DFT results

According to MACE-MPA-0 (machine-learned potential), In4AuAs5 (space group Imm2) has an elastic Debye temperature of 197.1 K.

According to DFT-PBEsol, orthorhombic Al<sub>3</sub>CuRu<sub>2</sub> (space group Cmmm) has an elastic Debye temperature of 528.4 K.

At the DFT-PBEsol level, monoclinic AuCsTe<sub>3</sub> (space group C2/c) shows an elastic Debye temperature of 111.8 K.

At the DFT-PBEsol level, orthorhombic Ga<sub>3</sub>V<sub>2</sub>Ti (space group Cmmm) shows an elastic Debye temperature of 457.4 K.

According to DFT-PBEsol, tetragonal B<sub>4</sub>CO<sub>4</sub> (space group I-4) has an elastic Debye temperature of 1426 K.

According to DFT-PBEsol, orthorhombic Ta<sub>2</sub>TiC<sub>2</sub> (space group Immm) has an elastic Debye temperature of 471.7 K.

According to DFT (r2SCAN), triclinic Au<sub>2</sub>InAsTe<sub>4</sub> (space group P1) has an elastic Debye temperature of 111.5 K.

At the DFT-PBEsol level, rhombohedral LuCdAsS (space group R3m) shows an elastic Debye temperature of 149.8 K.

According to PET-OMAD-S (machine-learned potential), In2Al2PSb2As (space group C2) has an elastic Debye temperature of 259.6 K.

At the PET-OMat-S (machine-learned potential) level, CuAgAl2Br8 (space group C2) shows an elastic Debye temperature of 103.9 K.

According to DFT-PBEsol, orthorhombic PdLaCa (space group Cmcm) has an elastic Debye temperature of 165.8 K.

According to DFT (LDA), tetragonal RbCs<sub>3</sub>S<sub>2</sub> (space group P-4m2) has an elastic Debye temperature of 119.5 K.